Calculated properties

Calculations on Sc3RhPd2 in P4/mmm with r2SCAN yield a plasma energy of 5.74 eV, an RMS Fermi velocity of 6.31 ×10⁵ m/s, a ρ0λ product of 9.92 ×10⁻¹⁶ Ω m², a min. plasma freq. of 5.39 eV, an ωp,max of 6.37 eV and a best-axis ρλ of 8.60 ×10⁻¹⁶ Ω m².

With r2SCAN, we obtain for Sm5Ru2 in C2/c a cell volume per atom of 27.2 Å^3/atom.

Calculations on LaNiIn2 in Cmcm with r2SCAN yield a La 5d PDOS at EF (states/eV/La atom) of 0.95, a La 4f PDOS at EF (states/eV/La atom) of 0.064, a Ni 3d PDOS at EF (states/eV/Ni atom) of 0.37, an In 5s PDOS at EF (states/eV/In atom) of 0.047 and an In 5p PDOS at EF (states/eV/In atom) of 0.42.

With r2SCAN, we obtain for Sc2ZrFe4Ge4 in Immm a resistivity–mean free path product along the worst axis of 62.3 ×10⁻¹⁶ Ω m².